Computed values

Compound & Symmetry & Theory & Result \\
\hline
Sn$_{2}$Al$_{2}$Sr & I4/mmm, no. 139 & r2SCAN meta-GGA & imaginary dielectric function ε$_{2}$ (interband only) at 0.5 eV 9.6; imaginary dielectric function ε$_{2}$ (interband only) at 0.75 eV 17; imaginary dielectric function ε$_{2}$ (interband only) at 1 eV 15; imaginary dielectric function ε$_{2}$ (interband only) at 1.25 eV 17; imaginary dielectric function ε$_{2}$ (interband only) at 1.5 eV 18; imaginary dielectric function ε$_{2}$ (interband only) at 2 eV 24 \\
Rh$_{3}$Fe$_{2}$ & I4/mmm, no. 139 & r2SCAN meta-GGA & imaginary dielectric function ε$_{2}$ (interband only) at 0.5 eV 20; imaginary dielectric function ε$_{2}$ (interband only) at 0.75 eV 35; imaginary dielectric function ε$_{2}$ (interband only) at 1 eV 40; imaginary dielectric function ε$_{2}$ (interband only) at 1.25 eV 43; imaginary dielectric function ε$_{2}$ (interband only) at 1.5 eV 44; imaginary dielectric function ε$_{2}$ (interband only) at 2 eV 26 \\
ReY$_{2}$B$_{6}$ & Pbam, no. 55 & r2SCAN meta-GGA & imaginary dielectric function ε$_{2}$ (interband only) at 0.5 eV 20; imaginary dielectric function ε$_{2}$ (interband only) at 0.75 eV 23; imaginary dielectric function ε$_{2}$ (interband only) at 1 eV 19; imaginary dielectric function ε$_{2}$ (interband only) at 1.25 eV 15; imaginary dielectric function ε$_{2}$ (interband only) at 1.5 eV 12; imaginary dielectric function ε$_{2}$ (interband only) at 2 eV 12 \\
scandium monoselenide & Cmcm, no. 63 & r²SCAN+rVV10 & imaginary dielectric function ε$_{2}$ (interband only) at 3 eV 2.5; imaginary dielectric function ε$_{2}$ (interband only) at 5 eV 6.5 \\
LaY5In6 & Immm & r2SCAN meta-GGA & imaginary dielectric function ε$_{2}$ (interband only) at 0.5 eV 19; imaginary dielectric function ε$_{2}$ (interband only) at 0.75 eV 25; imaginary dielectric function ε$_{2}$ (interband only) at 1 eV 39; imaginary dielectric function ε$_{2}$ (interband only) at 1.25 eV 42; imaginary dielectric function ε$_{2}$ (interband only) at 1.5 eV 35; imaginary dielectric function ε$_{2}$ (interband only) at 2 eV 25 \\
Al$_{12}$Pd$_{7}$La$_{2}$ & P$\bar{6}$, no. 174 & r2SCAN meta-GGA & imaginary dielectric function ε$_{2}$ (interband only) at 3 eV 16; imaginary dielectric function ε$_{2}$ (interband only) at 5 eV 7.3 \\
HfTaN2 & Pbcm & r2SCAN meta-GGA & imaginary dielectric function ε$_{2}$ (interband only) at 0.5 eV 30; imaginary dielectric function ε$_{2}$ (interband only) at 0.75 eV 24; imaginary dielectric function ε$_{2}$ (interband only) at 1 eV 13; imaginary dielectric function ε$_{2}$ (interband only) at 1.25 eV 8.7; imaginary dielectric function ε$_{2}$ (interband only) at 1.5 eV 7.1; imaginary dielectric function ε$_{2}$ (interband only) at 2 eV 7.5 \\
NiLuP & P6$_{3}$/mmc, no. 194 & r2SCAN meta-GGA & imaginary dielectric function ε$_{2}$ (interband only) at 3 eV 6.6; imaginary dielectric function ε$_{2}$ (interband only) at 5 eV 9.3 \\
Cu$_{2}$MgNd$_{2}$ & P4/mbm, no. 127 & r2SCAN meta-GGA & imaginary dielectric function ε$_{2}$ (interband only) at 3 eV 11; imaginary dielectric function ε$_{2}$ (interband only) at 5 eV 5.8 \\
Ag$_{2}$Ac & P6/mmm, no. 191 & r2SCAN meta-GGA & imaginary dielectric function ε$_{2}$ (interband only) at 0.5 eV 40; imaginary dielectric function ε$_{2}$ (interband only) at 0.75 eV 38; imaginary dielectric function ε$_{2}$ (interband only) at 1 eV 44; imaginary dielectric function ε$_{2}$ (interband only) at 1.25 eV 43; imaginary dielectric function ε$_{2}$ (interband only) at 1.5 eV 24; imaginary dielectric function ε$_{2}$ (interband only) at 2 eV 7.4 \\
ScNiGa3 & Pnma & r2SCAN meta-GGA & imaginary dielectric function ε$_{2}$ (interband only) at 0.5 eV 76; imaginary dielectric function ε$_{2}$ (interband only) at 0.75 eV 43; imaginary dielectric function ε$_{2}$ (interband only) at 1 eV 30; imaginary dielectric function ε$_{2}$ (interband only) at 1.25 eV 25; imaginary dielectric function ε$_{2}$ (interband only) at 1.5 eV 24; imaginary dielectric function ε$_{2}$ (interband only) at 2 eV 19 \\
Cu$_{9}$Ni$_{2}$La$_{3}$ & Immm, no. 71 & r2SCAN meta-GGA & imaginary dielectric function ε$_{2}$ (interband only) at 0.5 eV 85; imaginary dielectric function ε$_{2}$ (interband only) at 0.75 eV 54; imaginary dielectric function ε$_{2}$ (interband only) at 1 eV 42; imaginary dielectric function ε$_{2}$ (interband only) at 1.25 eV 30; imaginary dielectric function ε$_{2}$ (interband only) at 1.5 eV 23; imaginary dielectric function ε$_{2}$ (interband only) at 2 eV 16 \\
GaPt$_{3}$Ba$_{2}$ & Pmm2, no. 25 & r2SCAN meta-GGA & imaginary dielectric function ε$_{2}$ (interband only) at 3 eV 10; imaginary dielectric function ε$_{2}$ (interband only) at 5 eV 5.4 \\
AlAgAu$_{2}$ & I4/mmm, no. 139 & r2SCAN meta-GGA & imaginary dielectric function ε$_{2}$ (interband only) at 0.5 eV 15; imaginary dielectric function ε$_{2}$ (interband only) at 0.75 eV 17; imaginary dielectric function ε$_{2}$ (interband only) at 1 eV 9.9; imaginary dielectric function ε$_{2}$ (interband only) at 1.25 eV 5.7; imaginary dielectric function ε$_{2}$ (interband only) at 1.5 eV 4.9; imaginary dielectric function ε$_{2}$ (interband only) at 2 eV 11 \\
InZnRh & Cmcm, no. 63 & r2SCAN meta-GGA & imaginary dielectric function ε$_{2}$ (interband only) at 0.5 eV 34; imaginary dielectric function ε$_{2}$ (interband only) at 0.75 eV 27; imaginary dielectric function ε$_{2}$ (interband only) at 1 eV 31; imaginary dielectric function ε$_{2}$ (interband only) at 1.25 eV 18; imaginary dielectric function ε$_{2}$ (interband only) at 1.5 eV 14; imaginary dielectric function ε$_{2}$ (interband only) at 2 eV 9.1 \\
TiNbMoMn & F-43m & r2SCAN meta-GGA & imaginary dielectric function ε$_{2}$ (interband only) at 0.5 eV 96; imaginary dielectric function ε$_{2}$ (interband only) at 0.75 eV 68; imaginary dielectric function ε$_{2}$ (interband only) at 1 eV 60; imaginary dielectric function ε$_{2}$ (interband only) at 1.25 eV 44; imaginary dielectric function ε$_{2}$ (interband only) at 1.5 eV 38; imaginary dielectric function ε$_{2}$ (interband only) at 2 eV 29 \\
In$_{2}$Zn$_{2}$Sr$_{3}$ & C2/m, no. 12 & r2SCAN meta-GGA & imaginary dielectric function ε$_{2}$ (interband only) at 0.5 eV 60; imaginary dielectric function ε$_{2}$ (interband only) at 0.75 eV 30; imaginary dielectric function ε$_{2}$ (interband only) at 1 eV 28; imaginary dielectric function ε$_{2}$ (interband only) at 1.25 eV 24; imaginary dielectric function ε$_{2}$ (interband only) at 1.5 eV 23; imaginary dielectric function ε$_{2}$ (interband only) at 2 eV 9.7 \\
Bi$_{3}$Mg & Imm2, no. 44 & r²SCAN+rVV10 & imaginary dielectric function ε$_{2}$ (interband only) at 0.5 eV 54; imaginary dielectric function ε$_{2}$ (interband only) at 0.75 eV 61; imaginary dielectric function ε$_{2}$ (interband only) at 1 eV 47; imaginary dielectric function ε$_{2}$ (interband only) at 1.25 eV 34; imaginary dielectric function ε$_{2}$ (interband only) at 1.5 eV 32; imaginary dielectric function ε$_{2}$ (interband only) at 2 eV 28 \\
Al$_{2}$Ga$_{2}$Sr & I4/mmm, no. 139 & r2SCAN meta-GGA & imaginary dielectric function ε$_{2}$ (interband only) at 0.5 eV 25; imaginary dielectric function ε$_{2}$ (interband only) at 0.75 eV 19; imaginary dielectric function ε$_{2}$ (interband only) at 1 eV 20; imaginary dielectric function ε$_{2}$ (interband only) at 1.25 eV 22; imaginary dielectric function ε$_{2}$ (interband only) at 1.5 eV 19; imaginary dielectric function ε$_{2}$ (interband only) at 2 eV 29 \\
GaPdSc$_{2}$ & Pmma, no. 51 & r2SCAN meta-GGA & imaginary dielectric function ε$_{2}$ (interband only) at 0.5 eV 51; imaginary dielectric function ε$_{2}$ (interband only) at 0.75 eV 30; imaginary dielectric function ε$_{2}$ (interband only) at 1 eV 21; imaginary dielectric function ε$_{2}$ (interband only) at 1.25 eV 19; imaginary dielectric function ε$_{2}$ (interband only) at 1.5 eV 20; imaginary dielectric function ε$_{2}$ (interband only) at 2 eV 17 \\
AlGa$_{2}$Pt$_{4}$Y & R$\bar{3}$m, no. 166 & r2SCAN meta-GGA & imaginary dielectric function ε$_{2}$ (interband only) at 0.5 eV 36; imaginary dielectric function ε$_{2}$ (interband only) at 0.75 eV 62; imaginary dielectric function ε$_{2}$ (interband only) at 1 eV 61; imaginary dielectric function ε$_{2}$ (interband only) at 1.25 eV 34; imaginary dielectric function ε$_{2}$ (interband only) at 1.5 eV 25; imaginary dielectric function ε$_{2}$ (interband only) at 2 eV 18 \\
Al$_{2}$NiSi$_{2}$ & Immm, no. 71 & r2SCAN meta-GGA & imaginary dielectric function ε$_{2}$ (interband only) at 0.5 eV 19; imaginary dielectric function ε$_{2}$ (interband only) at 0.75 eV 21; imaginary dielectric function ε$_{2}$ (interband only) at 1 eV 17; imaginary dielectric function ε$_{2}$ (interband only) at 1.25 eV 13; imaginary dielectric function ε$_{2}$ (interband only) at 1.5 eV 12; imaginary dielectric function ε$_{2}$ (interband only) at 2 eV 20 \\
Pb$_{3}$Ba$_{9}$N$_{2}$ & P$\bar{3}$m1, no. 164 & r2SCAN meta-GGA & imaginary dielectric function ε$_{2}$ (interband only) at 3 eV 12; imaginary dielectric function ε$_{2}$ (interband only) at 5 eV 4.0 \\
PdPt4Au2 & Cmmm & r2SCAN meta-GGA & imaginary dielectric function ε$_{2}$ (interband only) at 0.5 eV 134; imaginary dielectric function ε$_{2}$ (interband only) at 0.75 eV 85; imaginary dielectric function ε$_{2}$ (interband only) at 1 eV 55; imaginary dielectric function ε$_{2}$ (interband only) at 1.25 eV 36; imaginary dielectric function ε$_{2}$ (interband only) at 1.5 eV 29; imaginary dielectric function ε$_{2}$ (interband only) at 2 eV 19 \\
Zr$_{4}$Si$_{3}$Sb$_{5}$ & P$\bar{4}$m2, no. 115 & r2SCAN meta-GGA & imaginary dielectric function ε$_{2}$ (interband only) at 3 eV 19; imaginary dielectric function ε$_{2}$ (interband only) at 5 eV 15 \\
In$_{8}$IrSr$_{2}$ & P4/mmm, no. 123 & r2SCAN meta-GGA & imaginary dielectric function ε$_{2}$ (interband only) at 3 eV 7.1; imaginary dielectric function ε$_{2}$ (interband only) at 5 eV 4.9 \\
La5PtAg4 & P4/mmm & r2SCAN meta-GGA & imaginary dielectric function ε$_{2}$ (interband only) at 0.5 eV 57; imaginary dielectric function ε$_{2}$ (interband only) at 0.75 eV 27; imaginary dielectric function ε$_{2}$ (interband only) at 1 eV 20; imaginary dielectric function ε$_{2}$ (interband only) at 1.25 eV 15; imaginary dielectric function ε$_{2}$ (interband only) at 1.5 eV 14; imaginary dielectric function ε$_{2}$ (interband only) at 2 eV 12 \\
AlGaPd$_{4}$La$_{2}$ & P$\bar{3}$m1, no. 164 & r2SCAN meta-GGA & imaginary dielectric function ε$_{2}$ (interband only) at 0.5 eV 83; imaginary dielectric function ε$_{2}$ (interband only) at 0.75 eV 40; imaginary dielectric function ε$_{2}$ (interband only) at 1 eV 23; imaginary dielectric function ε$_{2}$ (interband only) at 1.25 eV 12; imaginary dielectric function ε$_{2}$ (interband only) at 1.5 eV 9.4; imaginary dielectric function ε$_{2}$ (interband only) at 2 eV 8.9 \\
RhTi$_{2}$C & R$\bar{3}$m, no. 166 & r2SCAN meta-GGA & imaginary dielectric function ε$_{2}$ (interband only) at 3 eV 20; imaginary dielectric function ε$_{2}$ (interband only) at 5 eV 12 \\
Bi$_{2}$Pt$_{2}$ZrMg & I$\bar{4}$2d, no. 122 & r2SCAN meta-GGA & imaginary dielectric function ε$_{2}$ (interband only) at 0.5 eV 16; imaginary dielectric function ε$_{2}$ (interband only) at 0.75 eV 13; imaginary dielectric function ε$_{2}$ (interband only) at 1 eV 13; imaginary dielectric function ε$_{2}$ (interband only) at 1.25 eV 16; imaginary dielectric function ε$_{2}$ (interband only) at 1.5 eV 16; imaginary dielectric function ε$_{2}$ (interband only) at 2 eV 20 \\
Mo2Co3Ir3 & P-6m2 & r2SCAN meta-GGA & imaginary dielectric function ε$_{2}$ (interband only) at 3 eV 31; imaginary dielectric function ε$_{2}$ (interband only) at 5 eV 10 \\
Zn$_{3}$Ta$_{4}$ & P6/mmm, no. 191 & r2SCAN meta-GGA & imaginary dielectric function ε$_{2}$ (interband only) at 0.5 eV 63; imaginary dielectric function ε$_{2}$ (interband only) at 0.75 eV 44; imaginary dielectric function ε$_{2}$ (interband only) at 1 eV 41; imaginary dielectric function ε$_{2}$ (interband only) at 1.25 eV 44; imaginary dielectric function ε$_{2}$ (interband only) at 1.5 eV 31; imaginary dielectric function ε$_{2}$ (interband only) at 2 eV 24 \\